Computed values

With LAK on r²SCAN geometries, we obtain for the F-43m InAs host with tin incorporated at 1.56% of the arsenic lattice positions (2.8×10²⁰ cm⁻³) (ordered neutral dopants, r2SCAN+rVV10 lattice parameters of the pristine host, spin-orbit coupling neglected) (remark: not checked against measurements; its carriers are neither clearly free nor bound; the valence band edge is ill-defined) a calculated mean energy of the majority-spin impurity band in the gap (above the valence band edge) of 0.08 eV, a calculated bottom of the majority-spin impurity band in the gap (above the valence band edge) of 0.03 eV, a calculated top of the majority-spin impurity band in the gap (above the valence band edge) of 0.16 eV, a filling of the majority-spin impurity band in the gap of 79 %, a share on Sn of the majority-spin impurity band in the gap of 16 % and a share on Sn's neighbors of the majority-spin impurity band in the gap of 14 %.
With PBEsol on HSE06 geometries, we obtain for Ge on Hf's site in HfSiO4 (I41/amd) (charge +1, spin 1/2, about C1 symmetry, nucleus: Si with 4 O at 1.57 to 1.67 Å, 1.67 Å from the atom with the most spin) a net spin on the atom (in its Voronoi cell) of -0.009 electrons.
Calculations on initially bare NiSi(010), in the setting Pnma, whose b is the shortest axis, after adsorbing 14.2 S per nm² (1.13 nm² cell) with r²SCAN+rVV10 (remark: a rebuilt layer, which a real surface needn't reach; the starting surface has a lower form) yield a work function of 4.52 eV and a change in work function from the unmodified surface of -0.27 eV.
Calculations on Sn-site Pd in rutile SnO2 (charge -1, spin 1/2, about C2h symmetry, nucleus: O with 1 Pd at 2.03 Å and 2 Sn at 2.05 Å, 2.03 Å from the atom with the most spin, mean of 2 alike) with hybrid DFT (HSE06) yield a net p spin on the atom (in its PAW sphere) of 0.008 electrons.